Computed values

When orthorhombic Ca2NiSi [Amm2] is calculated with r2SCAN, the bulk resistivity times mean free path along the axis where the product is largest is 110 ×10⁻¹⁶ Ω m².

We ran r2SCAN shifted to the HSE06 gap on BaPdO3 [C2/m] and found that its zero-frequency electronic refractive index is 2.55, its electronic dielectric constant is 6.50, its refractive index at 589 nm is 2.81, its long-wavelength refractive-index anisotropy is 0.237, its double refraction for 589 nm light is 0.294 and its direct optical absorption onset E_onset at 1 μm⁻¹ is 2.53 eV.